Crystal & Space group & Theory & Result \\
\hline
Sc4FeZn & C2/c & DFT-r2SCAN & largest sphere-integrated spin magnetic moment 1.86 Bohr magnetons \\
VW$_{4}$Ir$_{5}$ intermetallic & P4/mmm & DFT-r2SCAN & second-order elastic constant C$_{11}$ 707 GPa; second-order elastic constant C$_{12}$ 99.2 GPa; second-order elastic constant C$_{13}$ 223 GPa; second-order elastic constant C$_{33}$ 586 GPa; second-order elastic constant C$_{44}$ 225 GPa; second-order elastic constant C$_{66}$ 102 GPa \\